Calculated properties

Within PBE, Sc₂BiAlO₆ in R3, #146 is found to have a harmonic mean of the directional hole effective masses of 1.751 mₑ.

In₂GaAlO₆ in R3, #146 was studied in PBE, where its harmonic mean of the directional hole effective masses equals 1.924 mₑ.

NbTi₃Si₂Ge₂ in Pmmm, #47 (+2.25% uniaxial strain along [010]) was studied in PBEsol, where its longest Si–neighbour distance in the first coordination sphere equals 2.957 angstrom and its mean transverse strain ε_trans equals -0.452 %.

Within r2SCAN, SrLuGaO₄ in I4mm, #107 is found to have a harmonic mean of the directional hole effective masses of 1.512 mₑ.

Si₂CGe in P3m1, #156 (-1.2% uniaxial strain along [0001]) was studied in GFN1-xTB (tight binding) (remark: without LO-TO splitting), where its highest Γ-point phonon frequency equals 670 cm-1.

CrCS in Pmn2₁, #31 (-1.5% uniaxial strain along [001]) was studied in PBEsol, where its density of states N(E) averaged over approximately E_F ± 0.2 eV equals 0.634 states/eV per atom, its ΔE vs. the undeformed cell equals 2.513 meV atom⁻¹ and its uniaxial stress (tension positive) equals -4.779 GPa.

Ag₆InPb in P4/mmm, #123 was studied in PET-OMAD-S (machine-learned potential), where its bulk modulus B_0 equals 86 GPa.

Within PBEsol, B1 lead sulfide (-1.5% uniaxial strain along [001]) is found to have a density of 7.815 g/cm³, a mean nearest-neighbor separation of 2.908 angstrom, a minimum distance from S to its nearest neighbors of 2.908 angstrom, a longest S–neighbour distance in the first coordination sphere of 2.957 angstrom and a mean transverse strain ε_trans of 0.144 %. Experimentally, unstrained PbS (galena, Fm-3m) has a density of 7.4 g/cm³.

Within PET-OMat-S (machine-learned potential), Ni6AuHg in P-6m2 is found to have a lowest zone-center optical phonon frequency (negative if imaginary) of 64.98 cm-1.

Within SevenNet-0 (machine-learned potential), NbWMo₂ in Fm3̄m, #225 (remark: without LO-TO splitting) is found to have a highest Γ-point phonon frequency of 154 cm-1.

CuInBr₄ in P2/m, #10 was studied in r2SCAN+D4 (remark: doubtful), where its harmonic mean of the directional hole effective masses equals 2.933 mₑ.

alpha-MoSi2 in I4/mmm (-0.75% biaxial strain in the (110) plane) was studied in r2SCAN, where its density of states N(E) averaged over approximately E_F ± 0.2 eV equals 0.070 states/eV per atom.